First-principles data

We ran r²SCAN with HSE06 band edges on a C dopant on an O site (CO) in BaSi4O9 (P-6c2, #188) (site 6k at 0.4 0.26 0.25, in the growth that favours it most) (remark: further charges may be stable) and found that its E_f(q = +4, E_F = E_VBM) is -2.89 eV, its E_f(q = +3, E_F = E_VBM) is -1.54 eV and its E_f(q = +2, E_F = E_VBM) is 0.28 eV. We ran r²SCAN+rVV10 with HSE06 band edges on a Mn dopant on a Sr site (MnSr) in Ba3Sr3Sb2N2 (P6_3/mmc, #194) (in the growth that favours it most) (remark: further charges may be stable) and found that its E_f(q = +3, E_F = E_VBM) is 0.77 eV, its E_f(q = +2, E_F = E_VBM) is 0.56 eV, its E_f(q = +1, E_F = E_VBM) is 0.69 eV, its E_f(q = 0, E_F = E_VBM) is 0.90 eV and its E_f(q = -1, E_F = E_VBM) is 2.35 eV. When a W dopant on an As site (WAs) in α-bismuth(III) arsenate (in the growth that favours it most) is calculated with r²SCAN with HSE06 band edges, the E_f(q = +1, E_F = E_VBM) is -2.12 eV, the E_f(q = 0, E_F = E_VBM) is 1.92 eV and the E_f(q = -1, E_F = E_VBM) is 4.14 eV. When Ti on Nb's site in Li3NbO4 (I-43m) (in the growth that favours it most) is calculated with r²SCAN with HSE06 band edges, the E_f(q = +2, E_F = E_VBM) is -0.66 eV, the E_f(q = +1, E_F = E_VBM) is 0.26 eV, the E_f(q = 0, E_F = E_VBM) is 1.64 eV and the E_f(q = -1, E_F = E_VBM) is 2.75 eV. We ran r²SCAN with HSE06 band edges on a La dopant on a Ba site (LaBa) in Ba2TiO4 (barium orthotitanate) (P2_1/c, #14) (site 4e at 0.03 -0.0 0.3, in the growth that favours it most) and found that its E_f(q = +1, E_F = E_VBM) is -3.95 eV and its E_f(q = 0, E_F = E_VBM) is 0.62 eV. We ran r²SCAN+rVV10 with HSE06 band edges on As on Ge's site in Sr3GeO (Pnma) (in the growth that favours it most) (remark: further charges may be stable) and found that its E_f(q = +1, E_F = E_VBM) is -0.17 eV. When V on Hf's site in HfSnSi2O7 (C2) (in the growth that favours it most) is calculated with r²SCAN with HSE06 band edges, the E_f(q = +1, E_F = E_VBM) is -0.12 eV, the E_f(q = 0, E_F = E_VBM) is 0.64 eV, the E_f(q = -1, E_F = E_VBM) is 1.86 eV, the E_f(q = -2, E_F = E_VBM) is 4.30 eV and the E_f(q = -3, E_F = E_VBM) is 7.70 eV. We ran r²SCAN with HSE06 band edges on a Hg interstitial (Hg(i)) in copper mercury oxide Cu2HgO4 (I4_1/a, #88) (in equilibrium with the phases into which the crystal would decompose) (remark: further charges may be stable) and found that its E_f(q = +2, E_F = E_VBM) is 0.79 eV. When a Cl dopant on an O site (ClO) in potassium cadmium oxide K2CdO2 (Pbcn, #60) (in the growth that favours it most) is calculated with r²SCAN with HSE06 band edges, the E_f(q = +1, E_F = E_VBM) is -0.67 eV and the E_f(q = 0, E_F = E_VBM) is 2.00 eV. When a Si dopant on a vanadium site (Si(V)) in calcium bismuth vanadium oxide CaBi6V4O20 (P-1, #2) (site 2i at 0.34 0.38 0.25, in the growth that favours it most) is calculated with r²SCAN with HSE06 band edges (remark: further charges may be stable), the E_f(q = 0, E_F = E_VBM) is 1.76 eV and the E_f(q = -1, E_F = E_VBM) is 2.29 eV. When Ti on Nb's site in fergusonite YNbO4 (C2/c) (in the growth that favours it most) is calculated with r²SCAN with HSE06 band edges, the E_f(q = +2, E_F = E_VBM) is 0.04 eV, the E_f(q = 0, E_F = E_VBM) is 1.57 eV and the E_f(q = -1, E_F = E_VBM) is 2.63 eV. We ran r²SCAN with HSE06 band edges on a Mn dopant on a Sn site (MnSn) in Sn2O(CN2) (tin(II) oxide carbodiimide) (Pccn, #56) (in equilibrium with the phases into which the crystal would decompose) and found that its E_f(q = +1, E_F = E_VBM) is 0.64 eV and its E_f(q = 0, E_F = E_VBM) is 0.86 eV. We ran r²SCAN with HSE06 band edges on the Cu interstitial (Cu(i)) in calcite-type zinc carbonate (in the growth that favours it most) and found that its E_f(q = +2, E_F = E_VBM) is -1.19 eV and its E_f(q = +1, E_F = E_VBM) is 0.07 eV. When an Y dopant on a Ba site (YBa) in aragonite-type barium carbonate (in the growth that favours it most) is calculated with r²SCAN with HSE06 band edges, the E_f(q = +1, E_F = E_VBM) is -2.23 eV and the E_f(q = -1, E_F = E_VBM) is 7.35 eV. When a S dopant on an O site (SO) in Sn2O3 (tin sesquioxide) (R-3, #148) (in the growth that favours it most) is calculated with r²SCAN+rVV10 with HSE06 band edges, the E_f(q = +1, E_F = E_VBM) is 0.26 eV. We ran r²SCAN with HSE06 band edges on interstitial O in PbTi2O6 (C2/m) (in equilibrium with the phases into which the crystal would decompose) and found that its E_f(q = +1, E_F = E_VBM) is -0.13 eV. When an In interstitial (In(i)) in In2Ge2O7 (indium germanate) (Fd-3m, #227) (in the growth that favours it most) is calculated with r²SCAN with HSE06 band edges (remark: further charges may be stable), the E_f(q = +3, E_F = E_VBM) is -3.12 eV. We ran r²SCAN with HSE06 band edges on a Cl dopant on an O site (ClO) in BaTi5O11 (barium pentatitanate) (P2_1/c, #14) (site 4e at 0.3 0.59 0.23, in the growth that favours it most) (remark: further charges may be stable) and found that its E_f(q = +1, E_F = E_VBM) is -1.66 eV. When a Pb dopant on a Bi site (PbBi) in BiB2O4F (P3_2, #145) (in the growth that favours it most) is calculated with r²SCAN with HSE06 band edges, the E_f(q = +1, E_F = E_VBM) is 0.20 eV. We ran r²SCAN with HSE06 band edges on a B vacancy defect (VB) in Ca3BN3 (P4/mmm, #123) (in the growth that favours it most) and found that its E_f(q = +1, E_F = E_VBM) is 1.63 eV. When F on O's site in YOF (P21/c) (in the growth that favours it most) is calculated with r²SCAN with HSE06 band edges, the E_f(q = +1, E_F = E_VBM) is -4.57 eV and the E_f(q = -1, E_F = E_VBM) is 6.53 eV. We ran r²SCAN with HSE06 band edges on a W dopant on a Bi site (WBi) in strontium bismuth oxide Sr4Bi2O9 (P2_1/c, #14) (site 4e at 0.33 0.51 0.84, in equilibrium with the phases into which the crystal would decompose) and found that its E_f(q = +1, E_F = E_VBM) is -1.65 eV. When an O interstitial (O(i)) in cristobalite-type boron arsenate (in the growth that favours it most) is calculated with r²SCAN with HSE06 band edges, the E_f(q = +3, E_F = E_VBM) is -0.16 eV and the E_f(q = +2, E_F = E_VBM) is 0.40 eV. When interstitial Au in Au3ScO6 (P-1) (in equilibrium with the phases into which the crystal would decompose) is calculated with r²SCAN with HSE06 band edges (remark: further charges may be stable), the E_f(q = +3, E_F = E_VBM) is 1.07 eV.